Computed values

r2SCAN run on AlBa3 in Cmcm finished: K0 = 11 GPa
r2SCAN+rVV10 run on Ag2SbS3 in Imm2 finished: K0 = 33 GPa